Computed values

Calculations on IrRb2CsBr6 (Pmmn) with r2SCAN+rVV10 yield a magnitude of CQ(Rb) of 8.37 MHz and a maximum rubidium nuclear quadrupole resonance (NQR) frequency of 4.38 MHz.

With r²SCAN, we obtain for Cs3LaSb2O6 (P-3m1) a magnitude of CQ(Sb) of 383 MHz, a maximum antimony nuclear quadrupole resonance (NQR) frequency of 115 MHz, a zz component of the O electric-field-gradient tensor in its principal axis system of 7.78 ×10²¹ V/m², an EFG asymmetry (O) of 0.05, a magnitude of CQ(O) of 4.82 MHz and a maximum oxygen nuclear quadrupole resonance (NQR) frequency of 1.44 MHz.

With r²SCAN, we obtain for IrMnHf2 (P4/mmm) a magnitude of CQ(Mn) of 26.7 MHz and a maximum manganese nuclear quadrupole resonance (NQR) frequency of 8.02 MHz.

Calculations on NaMnAsO7C (P2_1) with r2SCAN+U yield a magnitude of CQ(Mn) of 3.34 MHz, a maximum manganese nuclear quadrupole resonance (NQR) frequency of 0.914 MHz, a zz component of the C electric-field-gradient tensor in its principal axis system of 2.56 ×10²¹ V/m², an EFG asymmetry (C) of 0.72, a zz component of the As electric-field-gradient tensor in its principal axis system of 1.71 ×10²¹ V/m² and an EFG asymmetry (As) of 0.46.